Simulation summary

When the reaction O-SiHCl2* + OH → O-SiHCl(OH)* + Cl (ligand's substitution by a radical; following O-H* + SiHCl3 → O-SiHCl2* + HCl; the grafted Si is bonded to one O of the surface) on α-cristobalite SiO2(101) with 4.9 single silanols per nm² (1.63 nm² cell) is calculated with ωB97M-V//r²SCAN+rVV10 with a CCSD(T) cluster correction (remark: not checked against measurements; an electron probably moves on adsorption; the surface has already gained unpaired spins), the reactant adsorption energy (negative if bound) is -0.90 eV.

When the reaction Si2Cl6(g) → Si2Cl5* + Cl* (dissociative adsorption; the two halves go to facing atoms of two dimer rows) at whichever two nearby dimer atoms give the lowest path (bare Ge and bare Ge) on clean Ge(001)-2×1 (2.56 nm² cell) is calculated with HSE06-D3(BJ)//r²SCAN+rVV10 (remark: not checked against measurements), the reactant adsorption energy (negative if bound) is -1.01 eV, the reaction energy relative to the separated reactants is -1.78 eV and the reaction energy at the most stable site found, from separated reactants to product is -2.29 eV.

We ran HSE06-D3(BJ)//r²SCAN+rVV10 on the etch step (*N)2(*NH)SiCl + HCl(g) → (*N)(*NH)SiCl2 + *NH (HCl breaking the Si-N back bond (to *N)) on β-Si₃N₄(0001) surface with 6.0 NH₂ groups and 6.0 NH groups per nm² (A_cell = 1.50 nm²) (remark: not checked against measurements; a proton is already shared or passed in the adsorbed state) and found that its E_ads of the reactant (negative if bound) is -1.15 eV.